Within DFT-r2SCAN, the calcium cobalt rhodium boride Ca$_{2}$CoRh$_{4}$B$_{4}$ (space group Fmmm) is found to have a net magnetic moment μ of 0.00 Bohr magnetons per atom.
VSiF7 (space group P-1) was studied in r²SCAN+U+rVV10 (remark: the magnetic order is undecided), where its net magnetic moment μ equals 0.22 Bohr magnetons per atom.
Within r²SCAN+rVV10, RhNb2O7 (space group Pnma) is found to have a net magnetic moment μ of 0.00 Bohr magnetons per atom.
Within DFT-r2SCAN, the palladium antimonide Pd$_{3}$Sb (space group I4/mmm) is found to have a net magnetic moment μ of 0.00 Bohr magnetons per atom.
BeO (space group Fm-3m) was studied in r²SCAN0, where its net magnetic moment μ equals 0.00 Bohr magnetons per atom.
HfMn2C2 (space group P-3m1) was studied in DFT-r2SCAN, where its net magnetic moment μ equals 0.00 Bohr magnetons per atom.
the nickel tungsten oxide NiW$_{2}$O$_{7}$ (space group P2$_{1}$) was studied in r²SCAN+U+rVV10 (remark: the magnetic order is undecided), where its net magnetic moment μ equals 0.20 Bohr magnetons per atom.
Within DFT-r2SCAN, the yttrium titanium nitride YTiN$_{2}$ (space group Pnma) is found to have a net magnetic moment μ of 0.00 Bohr magnetons per atom.
Within rev-vdW-DF2, Al1 Au2 P3 S12 (space group P$\bar{4}$2m) is found to have a net magnetic moment μ of 0.00 Bohr magnetons per atom.
MnGa intermetallic (space group Pmma) was studied in DFT-r2SCAN, where its net magnetic moment μ equals 0.00 Bohr magnetons per atom.
the silver nickel iron fluoride AgNiFe$_{9}$F$_{30}$ (space group P$\bar{1}$) was studied in r²SCAN+U, where its net magnetic moment μ equals 0.07 Bohr magnetons per atom.
Within DFT-r2SCAN, the gold ruthenium oxide Au$_{2}$RuO$_{6}$ (space group P$\bar{1}$) is found to have a net magnetic moment μ of 0.00 Bohr magnetons per atom.
Within DFT-r2SCAN, Al17O21N3 (space group P1) is found to have a net magnetic moment μ of 0.00 Bohr magnetons per atom.
SrCoPd intermetallic (space group P$\bar{3}$m1) was studied in DFT-r2SCAN (remark: the magnetic order is undecided), where its net magnetic moment μ equals 0.63 Bohr magnetons per atom.
Within DFT-r2SCAN, W$_{3}$Co$_{2}$Al intermetallic (space group P2) (remark: the magnetic order is undecided) is found to have a net magnetic moment μ of 0.36 Bohr magnetons per atom.
Within DFT-r2SCAN, B1 Ge1 O5 Sc1 (space group C2/c) is found to have a net magnetic moment μ of 0.00 Bohr magnetons per atom.
LaPtAu intermetallic (space group P$\bar{6}$2m) was studied in DFT-r2SCAN, where its net magnetic moment μ equals 0.00 Bohr magnetons per atom.
Within DFT-HSE06, CuMg4V2O10 (space group C2/m) (remark: the magnetic order is undecided) is found to have a net magnetic moment μ of 0.03 Bohr magnetons per atom.
the scandium palladium boride ScPd$_{2}$B (space group P6$_{2}$22) was studied in DFT-r2SCAN, where its net magnetic moment μ equals 0.00 Bohr magnetons per atom.
Within DFT-r2SCAN, MgIrO4 (space group Pnc2) is found to have a net magnetic moment μ of 0.00 Bohr magnetons per atom.
the iron zirconium oxide Fe$_{2}$ZrO$_{4}$ (space group I$\bar{4}$) was studied in DFT-r2SCAN, where its net magnetic moment μ equals 0.00 Bohr magnetons per atom.
Within r²SCAN+rVV10, the tin telluride Sn$_{5}$Te$_{4}$ (space group R$\bar{3}$m) is found to have a net magnetic moment μ of 0.00 Bohr magnetons per atom.
Within DFT-r2SCAN, HgF2 (space group Fm-3m) is found to have a net magnetic moment μ of 0.00 Bohr magnetons per atom.
Within r²SCAN+U, the lithium manganese rhodium oxide LiMnRhO$_{4}$ (space group P4$_{1}$22) is found to have a net magnetic moment μ of 0.00 Bohr magnetons per atom.
Within DFT-r2SCAN, As6 Ga8 Ge1 Te1 (space group F$\bar{4}$3m) is found to have a net magnetic moment μ of 0.00 Bohr magnetons per atom.
Within DFT-r2SCAN, SrLa3SbSe4 (space group P21/m) is found to have a net magnetic moment μ of 0.00 Bohr magnetons per atom.
Li$_{3}$Ba$_{2}$SrBi$_{3}$ intermetallic (space group P6$_{3}$/mcm) was studied in r²SCAN+rVV10, where its net magnetic moment μ equals 0.00 Bohr magnetons per atom.
Within r²SCAN+D4, GaGeTe (space group R-3m) is found to have a net magnetic moment μ of 0.00 Bohr magnetons per atom.
Fe$_{3}$CoAl$_{4}$ intermetallic (space group Cmmm) was studied in DFT-r2SCAN, where its net magnetic moment μ equals 0.00 Bohr magnetons per atom.
Within DFT-r2SCAN, FeGa$_{2}$Al$_{6}$ intermetallic (space group P$\bar{6}$2m) is found to have a net magnetic moment μ of 0.00 Bohr magnetons per atom.
the magnesium hafnium tantalum carbide MgHf$_{2}$Ta$_{2}$C$_{2}$ (space group P3m1) was studied in DFT-r2SCAN, where its net magnetic moment μ equals 0.00 Bohr magnetons per atom.
Within r²SCAN+U, Li8 Mn3 O15 Si4 (space group Cm) is found to have a net magnetic moment μ of 0.00 Bohr magnetons per atom.